Calculated properties

zinc-blende gallium arsenide, point defect Kᵢ by r²SCAN => distance from the K atom to its nearest neighbour, Ga (charge +1) 2.68 Å